Simulation summary

| compound | space group | theory | result |
|---|---|---|---|
| SrIr3Si2 | Imma | r2SCAN | density of electronic states at εF 0.29 per eV per atom |
| Ba2MgH6 | P-3m1 | r2SCAN | mh* (ab plane) 1.8 m₀; hole effective mass along the c axis 0.58 m₀ |
| RbCoZrSe3 | P21/m | r2SCAN+rVV10 | nearest-neighbour bond length d(Co–Se) 2.41 angstrom; nearest-neighbour bond length d(Zr–Se) 2.64 angstrom; nearest-neighbour bond length d(Rb–Se) 3.35 angstrom |
| Cs3RbZn2Ge2 | Pm | r2SCAN | ΔE_hull 1 meV atom⁻¹; atomisation energy per atom 1.88 eV per atom; mass per unit volume 4.18 g cm⁻³ |
| Sc8GeP3Se4 | R-3m | r2SCAN | free-carrier plasma energy without interband screening 4.01 eV; minimum unscreened ħω_p over polarizations 3.44 eV; lowest plasmon frequency 17.91 eV; solar absorptivity of the opaque material 60 %; VLT (10 nm film) 45 %; width of the hyperbolic region 0.07 eV |
| Pd9Cu2Bi | P4/mmm | r2SCAN | mean Pd Bader volume 15.7 Å^3; mean Cu Bader volume 11.4 Å^3; mean Bi Bader volume 18.0 Å^3 |
| C10H10Cl2N2O2 | P2_1 | r2SCAN+rVV10 shifted to the HSE06 gap | long-wavelength refractive index 1.84; high-frequency dielectric constant ε∞ 3.38; n at 589 nm 1.95; birefringence Δn at long wavelengths 0.360; 589 nm birefringence 0.504; Abbe value 7.0 |
| Rb2SiTe3 | C2/m | r2SCAN+rVV10 | Vzz at the Si nucleus -2.54 ×10²¹ V/m²; electric field gradient asymmetry η at the silicon nucleus 0.68 |